Simulation summary

compound & system & functional & mean length of its Si-Si bonds to the surface (before the kick) [Å] & Si-O bond length within the group (before the kick) [Å] & O-H bond length within the group (before the kick) [Å] & group Bader charge q$_{Bader}$ before recoil [e] \\
\hline
Si(100)-(2×1), with one OH and one H on each dimer, and every OH on the same side of the row & recoil ejection of Si(OH) from the surface, kick along the outward normal to the group Si(OH) as a whole, which has 3 Si-Si bonds to the surface and whose Si lies 2.04 Å below the highest atom, 1.18 nm² cell at 0 K & r2SCAN & 2.38 & 1.67 & 0.96 & 0.08 \\